[LDA] monoclinic CoGe, (100) facet, t_film = 5.8 Å (remark: doubtful: the average over energy may be far from the value at the Fermi level itself, and can even change the other way): DOS within ~0.2 eV of EF = 0.887 states/eV per atom
[PBEsol] BaAl2Te4 [I422], (100) facet, t_film = 8.5 Å: valence band maximum below the vacuum level = 5.49 eV
[PBE] TaCu [P-6m2], (11-20) surface, 5.6 Å film: DOS within ~0.2 eV of EF = 1.143 states/eV per atom
[PBEsol] Fe3Co2 [Fmmm], (010) facet, t_film = 7.9 Å: DOS within ~0.2 eV of EF = 1.143 states/eV per atom, spin polarisation near the Fermi level = -52.04 %, max. atomic spin moment ms = 2.681 μB
[PBE] TiTaMo4 [Amm2], neutral Mo-site vacancy (next to 4 Mo, 2 Ta and 2 Ti), periodic cell with 36 atoms: mean outward displacement of first-shell atoms from the defect site = -0.048 Å, max. displacement of host atoms = 0.080 Å
[PET-OMat-S (machine-learned potential)] Ti2PtAu [P4/mmm], (110) facet, t_film = 8.0 Å: surface energy per unit area = 1.66 J/m^2
[PBEsol] SiGe2N4 [P2_1/m]: avg. distance from Si to its 4 NNs = 1.749 Å
[LAK] Heusler LuCu2In, Ag at the Cu position, with 25% silver: DOS within ~0.4 eV of EF = 0.315 states/eV per atom
[PBE+D3(BJ)] Ca2N [R-3m]: DOS within ~0.2 eV of EF = 0.304 states/eV per atom, average electron speed at the Fermi level = 4.591 10⁵ m/s
[EAM (force field)] WPtPd [Imm2]: mean atomic volume = 16.1 A^3/atom
[HSE06@PBE] alpha-Ga2O3 [R-3c], (0001) facet, t_film = 6.7 Å: valence band maximum below the vacuum level = 8.50 eV
[AM05] Hf2GeSiO8 [I-4], In at the Hf position (site 1 of 2), 1/4 substitution (remark: doubtful: it includes the strain energy of another functional's geometry): energy of substitution = 8.11 eV